Calculated properties

Crystal  Case  Method  Remark  Result
α-Al₂O₃  P_Al defect, charge -2, C3 symmetry, atom: the defect's P, with 3 O as neighbours  PBEsol at r²SCAN's lattice  -  single-atom (Einstein) wavenumber (stiffest axis, with all other atoms held) 368 cm-1
gaseous ReO3Cl  name: chlorotrioxorhenium  binary-encounter-Bethe (BEB) theory on G0W0 levels//ωB97X-D3(BJ)  not checked against measurements  electron-impact ionization rate coefficient (Maxwellian electrons, kT = 2 eV) 9.4e-17 m³/s; electron-impact ionization rate coefficient (Maxwellian electrons, kT = 3 eV) 1.2e-15 m³/s; electron-impact ionization rate coefficient (Maxwellian electrons, kT = 5 eV) 1e-14 m³/s; electron-impact ionization rate coefficient (Maxwellian electrons, kT = 10 eV) 6.5e-14 m³/s
amorphous In-Ga-Zn oxide (In:Ga:Zn = 1:4:1)  O atom (bonded to 1 In and 2 Ga; to 3 Ga without the defect; 2.30 Å from the defect) at an O vacancy (charge +2; the missing O was bonded to 3 In and 1 Ga; nearest metals In at 2.4 Å, In at 2.5 Å, In at 2.5 Å, Ga at 2.5 Å and Ga at 3.2 Å)  HSE06 on r²SCAN geometries  such values missed their lab check; a learned potential made the glass; includes a lasting rearrangement of the glass  quadrupole coupling C_Q of ¹⁷O 6.17 MHz
aqueous equilibrium [Ru(SO4)(H2O)5] + SO4²⁻ ⇌ [Ru(SO4)2(H2O)4]²⁻ + H2O  ligand, in any protonation state: sulfate  ωB97M-V/SMD//B3LYP-D4 with no outer waters  this method missed its lab check; the method's mean absolute error on like measurements is 9.3 log units; a structure keeps a stray imaginary mode  log10 of the binding constant at 25 °C 8.0; standard Gibbs energy of reaction at 25 °C -45.6 kJ/mol